{"formula": "AcNaPb2Se4", "sg": "I4/mmm, No. 139", "xc": "r2SCAN+rVV10", "mean on site force constant (Na) [N/m]": 26, "mean on site force constant (Pb) [N/m]": 46, "mean on site force constant (Ac) [N/m]": 111, "mean on site force constant (Se) [N/m]": 63}
{"formula": "GaLiO8V4", "sg": "I-4, No. 82", "xc": "r2SCAN+U", "mean on site force constant (Li) [N/m]": 76, "mean on site force constant (Ga) [N/m]": 306, "mean on site force constant (V) [N/m]": 315, "mean on site force constant (O) [N/m]": 225}
{"formula": "Cu(IO3)2·2H2O", "sg": "P21/c", "xc": "r2SCAN+rVV10", "mean on site force constant (Cu) [N/m]": 220, "mean on site force constant (H) [N/m]": 226, "mean on site force constant (I) [N/m]": 602, "mean on site force constant (O) [N/m]": 296}
{"formula": "MoO(PO4)", "sg": "Cc", "xc": "r2SCAN+U", "mean on site force constant (Mo) [N/m]": 665, "mean on site force constant (P) [N/m]": 968, "mean on site force constant (O) [N/m]": 345}
{"formula": "Mg6GaO8", "sg": "Fm-3m", "xc": "r2SCAN", "mean on site force constant (Mg) [N/m]": 162, "mean on site force constant (Ga) [N/m]": 219, "mean on site force constant (O) [N/m]": 184}
{"formula": "BaB4O7", "sg": "Pnma", "xc": "r2SCAN", "mean on site force constant (Ba) [N/m]": 130, "mean on site force constant (B) [N/m]": 486, "mean on site force constant (O) [N/m]": 402}
{"formula": "ErS2", "sg": "P2_1/c, No. 14", "xc": "r2SCAN", "mean on site force constant (Er) [N/m]": 121, "mean on site force constant (S) [N/m]": 125}
{"formula": "C2H2O4Pb", "sg": "P2_12_12_1, No. 19", "xc": "r2SCAN+rVV10", "mean on site force constant (Pb) [N/m]": 88, "mean on site force constant (H) [N/m]": 216, "mean on site force constant (C) [N/m]": 902, "mean on site force constant (O) [N/m]": 397}
{"formula": "CdCsGdTe3", "sg": "Cmcm, No. 63", "xc": "r2SCAN+rVV10", "mean on site force constant (Cs) [N/m]": 24, "mean on site force constant (Gd) [N/m]": 87, "mean on site force constant (Cd) [N/m]": 81, "mean on site force constant (Te) [N/m]": 80}
{"formula": "La2MnS6Ti", "sg": "P2_1/c, No. 14", "xc": "r2SCAN", "mean on site force constant (La) [N/m]": 106, "mean on site force constant (Mn) [N/m]": 72, "mean on site force constant (Ti) [N/m]": 120, "mean on site force constant (S) [N/m]": 102}
{"formula": "SmBO3", "sg": "P-1", "xc": "r2SCAN", "mean on site force constant (Sm) [N/m]": 232, "mean on site force constant (B) [N/m]": 620, "mean on site force constant (O) [N/m]": 315}
{"formula": "Ag2BaO7Ta2", "sg": "I4/mmm, No. 139", "xc": "r2SCAN", "mean on site force constant (Ag) [N/m]": 57, "mean on site force constant (Ba) [N/m]": 154, "mean on site force constant (Ta) [N/m]": 419, "mean on site force constant (O) [N/m]": 182}